| Crystal | Functional | Result |
|---|---|---|
| gas-phase reaction SiH2FI + HF → SiH2F2 + HI | ωB97X-D3(BJ) | first reactant's reacting Si–I bond length 2.41 Å; Mayer bond order in reactant 1 of the Si–I bond involved in the reaction 1.18; q_Hirshfeld(Si) in the first reactant 0.39 e; reacting H-F bond distance in reactant 2 0.93 Å; MBO of the reacting H–F bond in reactant 2 0.97 |
| the gas-phase protolysis SiHI2N(CH3)2 + HI → SiI3N(CH3)2 + H2 | ωB97X-D3(BJ) | Si-I distance (new bond, first product) 2.41 Å; Mayer bond order between the newly bonded Si and I atoms in the first product 1.18; partial atomic charge (Hirshfeld) on Si in product 1 0.25 e; new H-H bond length (product 2) 0.76 Å; Mayer bond order of the new H-H bond in the second product 1.00 |